Simulation summary

We ran r²SCAN with semicore states on a Zn atom (bonded to 4 O at 1.89 to 2.08 Å) in a-InGaZnO4 model prepared by cooling at 270 K/ps (defect-free, melt-quenched sample 6) (remark: such values missed their lab check; a learned potential made the glass; the sign means little, as η is near 1) and found that its ⁶⁷Zn quadrupolar coupling constant C_Q is 35.9 MHz.
When a Zn atom (bonded to 4 O; 2.16 Å from the defect) at interstitial H (charge -1; as a hydroxyl; nearest metals Zn at 2.2 Å, Zn at 2.3 Å, In at 2.5 Å, In at 2.6 Å and In at 2.6 Å) in amorphous In-Zn oxide (In:Zn = 1:3) is calculated with r2SCAN (remark: such values missed their lab check; a learned potential made the glass; it may ionize in a larger cell; metals trap two of the electrons, and in HSE06 such forms are almost never as stable as charge +1; includes a lasting rearrangement of the glass), the ⁶⁷Zn quadrupolar coupling constant C_Q is 17.9 MHz and the EFG tensor asymmetry is 0.59.
When a Zn atom (bonded to 4 O at 1.95 to 2.09 Å) in non-crystalline In–Ga–Zn oxide with [In]:[Ga]:[Zn] = 5:1:6 (defect-free, melt-quenched sample 1) is calculated with r²SCAN with semicore states (remark: such values missed their lab check; a learned potential made the glass), the ⁶⁷Zn quadrupolar coupling constant C_Q is 23.2 MHz.
We ran r2SCAN on a Zn atom (bonded to 4 O; 3.22 Å from the defect) at an O vacancy holding one H (charge -1; as H on metal; the missing O was bonded to 1 In, 1 Ga and 2 Zn; nearest metals In at 1.7 Å, In at 2.1 Å, Zn at 2.2 Å, Ga at 2.7 Å and Zn at 3.2 Å) in non-crystalline In–Ga–Zn oxide with [In]:[Ga]:[Zn] = 1:1:2 (remark: such values missed their lab check; a learned potential made the glass; metals trap two of the electrons, and in HSE06 such forms are almost never as stable as charge +1; includes a lasting rearrangement of the glass) and found that its ⁶⁷Zn quadrupolar coupling constant C_Q is 13.8 MHz and its EFG tensor asymmetry is 0.28.